Calculated properties

TiSe(101̄0) on top of rhombohedral InSe(0001) by r2SCAN+rVV10 with HSE06 band edges (remark: this method failed a lab check: a barrier's change between two metals on one substrate) -> n-type Schottky barrier height -0.345 eV, p-type Schottky barrier height 1.47 eV
NbSe₂(0001) on top of YNiSb(110) by r2SCAN+rVV10 with HSE06 band edges (remark: this method failed a lab check: a barrier's change between two metals on one substrate) -> n-type Schottky barrier height 0.220 eV, p-type Schottky barrier height 0.181 eV
Pt(100) on top of MgIn₂S₄(100) by r2SCAN+rVV10 with HSE06 band edges (remark: this method failed a lab check: a barrier's change between two metals on one substrate) -> n-type Schottky barrier height 0.295 eV, p-type Schottky barrier height 2.43 eV
Si(111)/Hf₅Si₃ interface by r2SCAN with HSE06 band edges -> n-type Schottky barrier height 0.468 eV, p-type Schottky barrier height 0.651 eV
InGaP₂(110)/TaN interface by r2SCAN with HSE06 band edges (remark: this method failed a lab check: a barrier's change between two contacts on one III–V crystal; this method failed a lab check: a barrier's change between two nitrides or other such compounds on Si or Ge) -> n-type Schottky barrier height 0.698 eV, p-type Schottky barrier height 1.04 eV
Fm-3m LaSe(100) on I4/mmm Ba2ZrO4(001), fit 2 by r2SCAN+rVV10 with HSE06 band edges (remark: this method failed a lab check: a barrier's change between two metals on one substrate) -> n-type Schottky barrier height 0.444 eV, p-type Schottky barrier height 4.17 eV
NbPd₃(001) on top of CaZrO₃(010) by r2SCAN+rVV10 with HSE06 band edges (remark: this method failed a lab check: a barrier's change between two metals on one substrate) -> n-type Schottky barrier height 1.65 eV, p-type Schottky barrier height 3.99 eV
Hf₃AlN(001) on top of SrGa₄O₇(110) by r2SCAN+rVV10 with HSE06 band edges (remark: this method failed a lab check: a barrier's change between two metals on one substrate) -> n-type Schottky barrier height 0.0979 eV, p-type Schottky barrier height 4.28 eV
Mg(0001) on top of K₂O(111) by r2SCAN+rVV10 with HSE06 band edges (remark: this method failed a lab check: a barrier's change between two metals on one substrate) -> n-type Schottky barrier height 2.53 eV, p-type Schottky barrier height 0.681 eV
Ni₂Si(101) on top of CaCd₂P₂(0001) by r2SCAN+rVV10 with HSE06 band edges (remark: this method failed a lab check: a barrier's change between two metals on one substrate) -> n-type Schottky barrier height 0.871 eV, p-type Schottky barrier height 0.748 eV
CoSi(110) on top of Te(101̄0) by r2SCAN+rVV10 with HSE06 band edges (remark: this method failed a lab check: a barrier's change between two metals on one substrate) -> n-type Schottky barrier height 0.552 eV, p-type Schottky barrier height -0.140 eV
Si(110)/Ta interface by r2SCAN with HSE06 band edges -> n-type Schottky barrier height 0.459 eV, p-type Schottky barrier height 0.660 eV; vs expt.: Ta on Si: Schottky barrier for electrons 0.59 eV (n-type, approximate typical value, thin silicide layer forms at interface)
Ag(111) on top of Na₃P(101̄0), fit 2 by r2SCAN+rVV10 with HSE06 band edges (remark: this method failed a lab check: a barrier's change between two metals on one substrate) -> n-type Schottky barrier height 0.265 eV, p-type Schottky barrier height 0.892 eV
NbIr(101) on top of rhombohedral Ga₂O₃(0001) by r2SCAN+rVV10 with HSE06 band edges (remark: this method failed a lab check: a barrier's change between two metals on one substrate) -> n-type Schottky barrier height 0.923 eV, p-type Schottky barrier height 3.71 eV
P63/mmc Nb2GaC(0001) on Pbca HfO2(010) by r2SCAN+rVV10 with HSE06 band edges (remark: this method failed a lab check: a barrier's change between two metals on one substrate) -> n-type Schottky barrier height 0.907 eV, p-type Schottky barrier height 5.10 eV
Ru(0001) in contact with Sr-terminated orthorhombic perovskite-structured SrHfO₃(010) by r2SCAN+rVV10 with HSE06 band edges -> n-type Schottky barrier height 2.43 eV
Im-3m Ta(110) on Pna21 BeSiN2(010) by r2SCAN+rVV10 with HSE06 band edges (remark: this method failed a lab check: a barrier's change between two metals on one substrate) -> n-type Schottky barrier height 2.85 eV, p-type Schottky barrier height 3.66 eV
monolayer α-In2Se3 (tetrahedral In down) on AuAl2(111) by r2SCAN+rVV10 with HSE06 band edges (remark: this method failed a lab check: a barrier's change between two contacts, against spectra) -> n-type Schottky barrier height 0.152 eV, p-type Schottky barrier height 1.39 eV
Sb(0001) in contact with HfO₂(100) (polar orthorhombic hafnia type) by r2SCAN+rVV10 with HSE06 band edges -> n-type Schottky barrier height 2.58 eV
Au(100) on top of Ba₂ZnN₂(001) by r2SCAN+rVV10 with HSE06 band edges (remark: this method failed a lab check: a barrier's change between two metals on one substrate) -> n-type Schottky barrier height 0.971 eV, p-type Schottky barrier height 0.213 eV
Im-3m Mo(110) on P-3m1 CaMg2As2(10-11) by r2SCAN+rVV10 with HSE06 band edges (remark: this method failed a lab check: a barrier's change between two metals on one substrate) -> n-type Schottky barrier height 0.474 eV, p-type Schottky barrier height 1.37 eV
CdSe(101̄0)/Li interface by r2SCAN with HSE06 band edges (remark: this method failed a lab check: a barrier's change between two contacts on one III–V crystal; this method failed a lab check: a barrier's change between two nitrides or other such compounds on Si or Ge) -> n-type Schottky barrier height -0.706 eV, p-type Schottky barrier height 2.12 eV
1L PdSe₂ supported on Ag(110) by r2SCAN+rVV10 with HSE06 band edges (remark: the sheet didn't stay whole; this method failed a lab check: a barrier's change between two contacts, against spectra) -> n-type Schottky barrier height 0.730 eV, p-type Schottky barrier height 1.51 eV
Au(111) on top of In₄Te₃(010) by r2SCAN+rVV10 with HSE06 band edges (remark: this method failed a lab check: a barrier's change between two metals on one substrate) -> n-type Schottky barrier height 0.196 eV, p-type Schottky barrier height 0.271 eV
a-Al₀.₇La₀.₃O₀.₉₁N₀.₃₉ deposited on GaN by r2SCAN with hybrid band edges (remark: a learned potential made the glass; this method failed a lab check: barrier for electrons) -> conduction-band offset ΔE_c (insulator relative to the semiconductor) 1.73 eV
I41md NbP(001) on P42/mnm ZnSb2O6(100) by r2SCAN+rVV10 with HSE06 band edges (remark: this method failed a lab check: a barrier's change between two metals on one substrate) -> n-type Schottky barrier height -0.471 eV, p-type Schottky barrier height 3.28 eV
NiAl(111) on top of Y₂SiO₅(101̄) by r2SCAN+rVV10 with HSE06 band edges (remark: this method failed a lab check: a barrier's change between two metals on one substrate) -> n-type Schottky barrier height 1.89 eV, p-type Schottky barrier height 4.67 eV
PtSb(101̄1) on top of YCuO₂(101̄0) by r2SCAN+rVV10 with HSE06 band edges (remark: this method failed a lab check: a barrier's change between two metals on one substrate) -> n-type Schottky barrier height 2.29 eV, p-type Schottky barrier height 1.64 eV
Fm-3m NbN(100) on Fm-3m Mg2Si(111) by r2SCAN+rVV10 with HSE06 band edges (remark: this method failed a lab check: a barrier's change between two metals on one substrate) -> n-type Schottky barrier height -0.0264 eV, p-type Schottky barrier height 0.564 eV
YSi(010) on top of hexagonal BN(0001) by r2SCAN+rVV10 with HSE06 band edges (remark: this method failed a lab check: a barrier's change between two metals on one substrate) -> n-type Schottky barrier height 0.673 eV, p-type Schottky barrier height 4.84 eV
K(110) on top of HfSe₃(001) by r2SCAN+rVV10 with HSE06 band edges (remark: this method failed a lab check: a barrier's change between two metals on one substrate) -> n-type Schottky barrier height 0.167 eV, p-type Schottky barrier height 0.660 eV
Fm-3m Cu(110) on Pmn21 Cu3AsS4(010) by r2SCAN+rVV10 with HSE06 band edges (remark: this method failed a lab check: a barrier's change between two metals on one substrate) -> n-type Schottky barrier height 0.482 eV, p-type Schottky barrier height 0.488 eV